First-principles data

r2SCAN run on CaAg2 (Fd-3m) finished: reflectance (450 nm) = 64 %, reflectance (550 nm) = 82 %, reflectance (633 nm) = 86 %, reflectance (650 nm) = 86 %
r2SCAN run on YScPd4Ga2 (P-6m2) finished: reflectance (450 nm) = 45 %, reflectance (550 nm) = 36 %, reflectance (633 nm) = 55 %, reflectance (650 nm) = 58 %
r2SCAN run on orthorhombic YMgPd2In4 (Amm2, #38) finished: reflectance (450 nm) = 57 %, reflectance (550 nm) = 57 %, reflectance (633 nm) = 57 %, reflectance (650 nm) = 57 %
r2SCAN+rVV10 run on TaPd2Se3 (P21/m) finished: reflectance (450 nm) = 39 %, reflectance (550 nm) = 37 %, reflectance (633 nm) = 37 %, reflectance (650 nm) = 37 %
r2SCAN run on tetragonal Ba2Pd3ZnGe4 (P-4m2, #115) finished: reflectance (450 nm) = 41 %, reflectance (550 nm) = 57 %, reflectance (633 nm) = 58 %, reflectance (650 nm) = 59 %
r2SCAN run on tetragonal ordered Mg0.5Zn1.5Hf (P4/mmm, #123) finished: reflectance (450 nm) = 48 %, reflectance (550 nm) = 50 %, reflectance (633 nm) = 53 %, reflectance (650 nm) = 53 %
r2SCAN run on MoRhIr4 (Cmmm) finished: reflectance (450 nm) = 70 %, reflectance (550 nm) = 71 %, reflectance (633 nm) = 72 %, reflectance (650 nm) = 73 %
r2SCAN run on tetragonal La2MgRh4Bi3 (P-4m2, #115) finished: reflectance (450 nm) = 48 %, reflectance (550 nm) = 49 %, reflectance (633 nm) = 49 %, reflectance (650 nm) = 48 %
r2SCAN run on LaScGe3 (P63/mmc) finished: reflectance (450 nm) = 48 %, reflectance (550 nm) = 47 %, reflectance (633 nm) = 51 %, reflectance (650 nm) = 52 %
r2SCAN run on SrZn4Si3 (P4/mmm) finished: reflectance (450 nm) = 56 %, reflectance (550 nm) = 55 %, reflectance (633 nm) = 55 %, reflectance (650 nm) = 55 %
r2SCAN run on MnCuZn2 (P4/mmm) finished: reflectance (450 nm) = 55 %, reflectance (550 nm) = 57 %, reflectance (633 nm) = 65 %, reflectance (650 nm) = 67 %
r2SCAN run on SrAg3In2 (P63/mmc) finished: reflectance (450 nm) = 61 %, reflectance (550 nm) = 62 %, reflectance (633 nm) = 68 %, reflectance (650 nm) = 69 %
r2SCAN run on tetragonal PdPtZn6 (P4/mmm, #123) finished: reflectance (450 nm) = 55 %, reflectance (550 nm) = 59 %, reflectance (633 nm) = 75 %, reflectance (650 nm) = 76 %
r2SCAN run on orthorhombic Sc3Mg2Rh (Cmmm, #65) finished: reflectance (450 nm) = 43 %, reflectance (550 nm) = 53 %, reflectance (633 nm) = 58 %, reflectance (650 nm) = 58 %
r2SCAN run on orthorhombic Bi2O2(BO3) (Cmc21, #36) finished: reflectance (450 nm) = 13 %, reflectance (550 nm) = 13 %, reflectance (633 nm) = 11 %, reflectance (650 nm) = 12 %
r2SCAN run on tetragonal Ta3Nb4Zn (P4/mmm, #123) finished: reflectance (450 nm) = 50 %, reflectance (550 nm) = 59 %, reflectance (633 nm) = 62 %, reflectance (650 nm) = 63 %
r2SCAN+rVV10 run on monoclinic Hf2SbTe2 (P21/m, #11) finished: reflectance (450 nm) = 36 %, reflectance (550 nm) = 40 %, reflectance (633 nm) = 38 %, reflectance (650 nm) = 38 %
r2SCAN run on rhombohedral SrYMg2Au4 (R-3m, #166) finished: reflectance (450 nm) = 48 %, reflectance (550 nm) = 65 %, reflectance (633 nm) = 66 %, reflectance (650 nm) = 66 %
r2SCAN run on cubic BaAg4Sn (F-43m, #216) finished: reflectance (450 nm) = 63 %, reflectance (550 nm) = 71 %, reflectance (633 nm) = 71 %, reflectance (650 nm) = 69 %
r2SCAN run on Ba2In3Ge2 (C2/m) finished: reflectance (450 nm) = 56 %, reflectance (550 nm) = 61 %, reflectance (633 nm) = 61 %, reflectance (650 nm) = 61 %
r2SCAN run on Zr2Rh4Ir2B (I4/mmm) finished: reflectance (450 nm) = 57 %, reflectance (550 nm) = 49 %, reflectance (633 nm) = 51 %, reflectance (650 nm) = 51 %
r2SCAN run on tetragonal Ni2PdPtGe2 (P4mm, #99) finished: reflectance (450 nm) = 48 %, reflectance (550 nm) = 53 %, reflectance (633 nm) = 53 %, reflectance (650 nm) = 53 %
r2SCAN run on tetragonal YMg2Cu4 (I4/mmm, #139) finished: reflectance (450 nm) = 58 %, reflectance (550 nm) = 56 %, reflectance (633 nm) = 71 %, reflectance (650 nm) = 73 %
r2SCAN+rVV10 run on orthorhombic Ca7Bi3O2 (Cmmm, #65) finished: reflectance (450 nm) = 36 %, reflectance (550 nm) = 34 %, reflectance (633 nm) = 30 %, reflectance (650 nm) = 29 %